We ran r2SCAN on Au in an interstitial position in luzonite-type Ga0.75Al0.25As (ordered alloy) and found that its Bader charge of the Au atom (defect charge +1) is -0.50 e and its Bader charge of the Au atom (defect charge -1) is -0.37 e.